{"formula": "Pd2Au6Al", "case": "(100) film, about 14 Å thick (on the ordered crystal's own axes), with Pt for the outermost Au", "xc": "vdW-DF3-opt2", "electronic density of states near the Fermi level (within about 0.2 eV) [states/eV per atom]": 0.406}
{"formula": "Sr3AuIn3Ge2 (10-10) surface", "sg": "P-62m", "case": "13.0 Å thick film", "xc": "vdW-DF3-opt2", "electronic density of states near the Fermi level (within about 0.2 eV) [states/eV per atom]": 0.442}
{"formula": "MgRh2Bi4 (10-11) surface", "sg": "R-3m", "case": "11.6 Å thick film", "xc": "HSE06 hybrid DFT", "remark": "doubtful", "electronic density of states near the Fermi level (within about 0.2 eV) [states/eV per atom]": 0.503}
{"formula": "La3Al2Sn2 (100) surface", "sg": "Immm", "case": "6.6 Å thick film", "xc": "HSEsol", "electronic density of states near the Fermi level (within about 0.2 eV) [states/eV per atom]": 0.734}
{"formula": "NiCu5 (100) surface", "sg": "C2/m", "case": "3.8 Å thick film", "xc": "r2SCAN meta-GGA", "electronic density of states near the Fermi level (within about 0.2 eV) [states/eV per atom]": 0.456}
{"formula": "TiZrTaSe6", "sg": "R3", "case": "2D sheet, layer count 1", "xc": "rVV10", "remark": "doubtful", "electronic density of states near the Fermi level (within about 0.2 eV) [states/eV per atom]": 0.491}
{"formula": "Ag5In2Sn2", "sg": "P-1", "case": "(010) surface, 20.3 Å film", "xc": "DFT (PBEsol)", "electronic density of states near the Fermi level (within about 0.2 eV) [states/eV per atom]": 0.338}
{"formula": "Mn4GaC2As", "sg": "P-6m2", "case": "(11-20) surface, 4.4 Å film", "xc": "DFT (PBEsol)", "electronic density of states near the Fermi level (within about 0.2 eV) [states/eV per atom]": 0.621, "degree of spin polarisation around EF [%]": -24.74, "largest atomic spin magnetic moment [μ_B]": 2.389}
{"formula": "TaZn3 (0001) surface", "sg": "P63/mmc", "case": "20.0 Å thick film", "xc": "DFT-LDA", "remark": "doubtful", "electronic density of states near the Fermi level (within about 0.2 eV) [states/eV per atom]": 0.540}
{"formula": "TaNb2Mo5", "sg": "I4/mmm", "xc": "r²SCAN+SOC", "electronic density of states near the Fermi level (within about 0.2 eV) [states/eV per atom]": 0.513}
{"formula": "YZr5Zn6", "sg": "Immm", "case": "(001) surface, 21.2 Å film", "xc": "DFT (PBEsol)", "electronic density of states near the Fermi level (within about 0.2 eV) [states/eV per atom]": 0.790}
{"formula": "GdAu2In", "sg": "Fm-3m", "xc": "MS-PBEl", "electronic density of states near the Fermi level (within about 0.2 eV) [states/eV per atom]": 0.394, "average vF [10⁵ m/s]": 8.843, "degree of spin polarisation around EF [%]": -21.26, "largest atomic spin magnetic moment [μ_B]": 6.888}